First-principles data

DFT (r2SCAN) predicts that Sc1 Si1 Y1(100) surface (space group I4/mmm) (8.3 Å slab) has an average nearest-neighbor distance of 2.853 Å, a film thickness t from the outermost nuclear positions of 6.962 Å and a shortest interatomic distance of 2.712 Å. r²SCAN+rVV10 predicts that the (10-10) surface of Mn6Ge2P (space group P-62m) (16.4 Å film) has a net spin moment of 2.09 μ_B/atom. hybrid DFT (HSE06) predicts that Ag2 F6 Ga1 Pd1(110) surface (space group P-1) (9.7 Å slab) (remark: doubtful: it includes the strain energy of another functional's geometry) has a surface formation energy of 0.15 J/m². DFT (r2SCAN) predicts that the (001) surface of AgZn4 (space group Immm) (13.6 Å film) has an average nearest-neighbor distance of 2.657 Å, a film thickness t from the outermost nuclear positions of 12.36 Å and a shortest interatomic distance of 2.594 Å. DFT-LDA gives HfPtGa6 (space group R-3m) a density of states N(E) averaged over approximately E_F ± 0.4 eV of 0.309 states/eV per atom. rMS-RPBEl gives In substituting for Ru in CsCl-type RuSi (space group Pm-3m) (1 in 16) a substitution energy of 5.56 eV. HISS predicts that Ca1 P1 Pt1 (space group P-6m2) has a density of states N(E) averaged over approximately E_F ± 0.2 eV of 0.296 states/eV per atom and a mean carrier speed at the Fermi energy of 9.181 10⁵ m/s. rev-vdW-DF2 predicts that Al3 Rh4 Ti1 (space group P4/mmm) has a density of states N(E) averaged over approximately E_F ± 0.4 eV of 0.559 states/eV per atom. r²SCAN+SOC predicts that Ag2 Bi1 In3 (space group Fmm2) has a density of states N(E) averaged over approximately E_F ± 0.2 eV of 0.415 states/eV per atom. HSE06+D3(BJ) gives TaW3S7Se (space group Pm) a density of states N(E) averaged over approximately E_F ± 0.4 eV of 0.183 states/eV per atom. DFT (r2SCAN) gives Ga1 In1 P2 (space group R-3m) a theoretical HOMO-LUMO gap of 0.177 eV. optB88-vdW predicts that Ge substituting for Pt in Pt2In3 (space group P-3m1) (1 in 12) has a density of states N(E) averaged over approximately E_F ± 0.4 eV of 0.318 states/eV per atom. HISS+SOC predicts that Au1 Zn1(001) surface (space group P213) (5.0 Å slab) has a theoretical E_gap of 0.00 eV. As measured, bulk Au1 Zn1 (CsCl type, Pm-3m) has a band gap of 0 eV (a metal, no gap). hybrid DFT (HSE06) gives Al1 Os1(110) surface (space group Pm-3m) (10.6 Å slab) a work function Φ of 4.95 eV. hybrid DFT (HSE06) gives C substituting for N (next to 3 Mo and 3 V) in TiVMo2N4 (space group P-6m2) (1 in 16) (remark: doubtful: it includes the strain energy of another functional's geometry) a substitution energy of 1.31 eV. DFT-LDA predicts that a sheet of HfZrV2Se8 (space group C2/m) (1 layer) has a net spin moment of 0.18 μ_B/atom.